First-principles data

Q: What does r2SCAN+D4 give for the (0001) Tm3N2 surface in P-3m1?
A: The surface energy is 1.4 J m⁻².

Q: What does HSE06 hybrid DFT give for CaAlO(BO3) in Ccc2?
A: The magnetization M is 0.0 Bohr magnetons per atom.

Q: What does r2SCAN meta-GGA give for the (101) RuIn2 surface in P4/mmm?
A: The surface energy is 1.2 J m⁻².

Q: What does a hydrogen-like model (on r2SCAN's band mass) give for a sodium interstitial defect (Na(i)) in PtGe64 in R-3m (remark: a hydrogen-like estimate)?
A: The donor ionisation energy (EC − ED) is 0.00 eV and the deepest defect energy level (above the VBM or below the CBM, whichever is closer) is 0.00 eV.

Task: estimate the GW (G0W0 from r2SCAN) result for AlGeO3 in P-31m (start: r²SCAN).
Answer: calculated electronic band gap 6.2 eV

Task: estimate the r2SCAN meta-GGA result for CaPdAl in Pbcm.
Answer: modulus of elasticity in shear 32 GPa and E 82 GPa

Task: estimate the r2SCAN meta-GGA result for VCr2C2 in Cmcm.
Answer: magnetization M 0.0 Bohr magnetons per atom

Task: estimate the r2SCAN+U+rVV10 result for NiFeO(PO4) in Pnma.
Answer: theoretical density 4.37 g/cm3 and energy above the lowest-energy combination of other phases -16 meV per atom